Computed values

Task: estimate the r2SCAN+rVV10 result for ordered In$_{0.75}$Al$_{0.25}$Se [#160].
Answer: electron DOS mass 0.15 m_0, m*$_e$ along the lightest axis 0.14 m_0, electron effective mass in the heaviest direction 0.17 m_0, splitting between the lowest and next conduction bands at the conduction band minimum 0.32 eV, DOS effective mass m$_d$* for holes 0.76 m_0 and hole effective mass in the lightest direction 0.14 m_0

Task: estimate the optB86b-vdW result for Sn2OS [P4/nmm].
Answer: formation energy -0.92 eV per atom

Q: What does r2SCAN+rVV10 give for PtKRb$_2$H$_3$ [#123]?
A: The magnetic moment is 0.00 μ_B/atom.

Q: What does PBEsol give for Be$_2$CaSi$_2$ [#139]?
A: The volume is 14.7 Å³ per atom.